Formula	Space group	Method	Stiffness coefficient c44 [GPa]	Stiffness coefficient c55 [GPa]	Stiffness coefficient c66 [GPa]	Stiffness coefficient c14 [GPa]	Stiffness coefficient c15 [GPa]	Stiffness coefficient c16 [GPa]
RbH2I3O9	P1	DFT-r2SCAN	14.4	12.5	16.7	0.8	-3.0	4.4